Computed values

monoclinic Cd2GaAl2 intermetallic (space group P2/m); mBEEF; formation energy from the elements 0.2 eV/atom
triclinic gallium iron nitride (GaFeN8) (space group P-1); SevenNet-l3i5 (machine-learned potential); formation energy from the elements 0.6 eV/atom
Na3RbAg2Bi2 (space group Pm); r2SCAN+rVV10 (remark: doubtful: it includes the strain energy of another functional's geometry); formation energy from the elements -0.3 eV/atom
tetragonal potassium gallium oxide (KGaO2) (space group I-42d); SevenNet-0 (machine-learned potential); formation energy from the elements -1.9 eV/atom
orthorhombic CaSnSeTe (space group Pmm2); SevenNet-0 (machine-learned potential); formation energy from the elements -1.0 eV/atom
InGa5AlP7 (space group R3m); GGA-PBEsol; formation energy from the elements -0.4 eV/atom
ZrTiCu4In2 (space group P4/mmm); SCAN; formation energy from the elements -0.3 eV/atom
orthorhombic indium gallium antimonide (InGaSb2) (space group C222); r2SCAN meta-GGA; formation energy from the elements 0.0 eV/atom
cubic scandium gallium oxide (Sc6Ga2O) (space group Fm-3m); GGA-PBEsol; formation energy from the elements -1.0 eV/atom
orthorhombic TaNb2Co2Mo intermetallic (space group Cmmm); HSE06 hybrid DFT; formation energy from the elements 0.2 eV/atom
tetragonal magnesium lithium gallium sulfide (Mg2LiGaS4) (space group I-42m); GGA-PBEsol; formation energy from the elements -1.2 eV/atom
cubic SrMgIn2 intermetallic (space group Fm-3m); DFT-LDA; formation energy from the elements -0.4 eV/atom
trigonal potassium tantalum niobium oxide (K3Ta2NbO9) (space group P-3m1); BLYP (remark: doubtful: it includes the strain energy of another functional's geometry); formation energy from the elements -2.8 eV/atom
Cd2Be5Te7 (space group R3m); MACE-MPA-0 (machine-learned potential); formation energy from the elements -0.3 eV/atom
Sc2SnAs (space group R-3m); DFT-LDA (remark: doubtful: it includes the strain energy of another functional's geometry); formation energy from the elements -1.0 eV/atom
LaMg6Al2 (space group P4/mmm); PET-MAD-S 1.6 (machine-learned potential); formation energy from the elements -0.2 eV/atom
rhombohedral lithium calcium magnesium bromide (Li2CaMgBr6) (space group R3); r2SCAN meta-GGA; formation energy from the elements -2.0 eV/atom
hexagonal Pd3Pt3GeSi2 (space group P-6); HSE06 hybrid DFT (remark: doubtful: it includes the strain energy of another functional's geometry); formation energy from the elements -0.8 eV/atom
monoclinic Cd3In2GaAs3S3 (space group Cm); r2SCAN+D3(BJ)+SOC (remark: doubtful: it includes the strain energy of another functional's geometry); formation energy from the elements -0.6 eV/atom
rhombohedral Mg3Cu4S5Se2 (space group R3m); r2SCAN meta-GGA; formation energy from the elements -0.7 eV/atom
Sr2IrNi2 (space group Immm); PET-OMat-S (machine-learned potential); formation energy from the elements -0.1 eV/atom
Ga7P4Sb3 (space group R3m); mBEEF (remark: doubtful: it includes the strain energy of another functional's geometry); formation energy from the elements -0.3 eV/atom
monoclinic barium lanthanum iodide (BaLaI5) (space group C2/c); PET-MAD-S 1.6 (machine-learned potential); formation energy from the elements -2.1 eV/atom
half-Heusler NbIrSn; r2SCAN meta-GGA; formation energy from the elements -0.7 eV/atom
trigonal TiNb2CN2 (space group P-3m1); AM05; formation energy from the elements -1.3 eV/atom
trigonal hafnium platinum sulfide (HfPt3S8) (space group P-3m1); rVV10; formation energy from the elements -0.8 eV/atom
trigonal KLiBe2Bi2 intermetallic (space group P-3m1); r2SCAN meta-GGA; formation energy from the elements -0.2 eV/atom
Mg3Zn2O5 (space group Immm); GGA-PBEsol; formation energy from the elements -2.2 eV/atom
orthorhombic indium sulfide (In2S) (space group Cmcm); PET-OMat-S (machine-learned potential); formation energy from the elements -0.3 eV/atom
tetragonal Cu2MgGeSe4 (space group I-42m); DFT-LDA (remark: doubtful: it includes the strain energy of another functional's geometry); formation energy from the elements -0.5 eV/atom
monoclinic W4SeS3Te4 (space group Pm); rVV10; formation energy from the elements -0.3 eV/atom
Mo3S2Se4 (space group P-3m1); optB86b-vdW; formation energy from the elements -0.6 eV/atom